compound & space group & method & remark & highest zone-center phonon [cm⁻¹] \\
\hline
AuMoZr$_2$ & No. 225 & DFT-HSE06 & without LO-TO splitting & 191 \\